DFT results

Formula; Space group; System; measured; Theory; Remark; Theoretical E_g [eV]
rhombohedral TlHF₂; R3̄m; ε_[0001] = +1%, uniaxial; -; DFT-PBEsol; -; 3.77
rhombohedral strontium gold fluoride (SrAu₆F₈); R3̄; -; -; B3LYP; -; 1.19
2H-GaS; -; -; band gap = 2.5 eV; sX-LDA; -; 1.88
rhombohedral ordered Mg₀.₈Zn₀.₂Se; R3̄m; -; -; GW (G₀W₀@PBEsol); -; 1.83
Cu3Hg2In3Te8; P-4; -; -; PBE0; -; 1.31
cubic lanthanum aluminum oxide (La₆Al₂O); Fm3̄m; -; -; DFT-PBEsol; -; 0.00
Al2BN2P; Imm2; -; -; MVS; -; 1.30
orthorhombic ordered MgS₀.₂Se₀.₈; Immm; -; -; HISS; -; 3.19
ScInS3; R3c; on the lattice of ScBiS3; -; revPBE0; -; 2.93
cubic SiCl₄; I4̄3m; -; -; HSE06+D3; -; 7.23
monoclinic Mg₂Se₃O; P2₁; lattice parameters set to Mg₂S₃O values; -; DFT-HSE06; -; 1.73
tetragonal scandium copper silicide (ScCu₂Si₂); I4/mmm; -; -; DFT-HSE06; -; 0.00
SrCaF4; P4/nmm; 2 + 2 superlattice; -; DFT-HSE06; -; 9.12
ceria (CeO2); Fm-3m; +1.5% shear strain between [001] and [110]; unstrained CeO2 (Fm-3m): band gap = 3.2 eV (bulk); WC; -; 1.94
orthorhombic intermetallic VPd₂Ag; Fmmm; -; -; DFT-r2SCAN; -; 0.00
orthorhombic Cu₂HgGeSe₂Te₂; Fmm2; -; -; HISS; doubtful; 0.51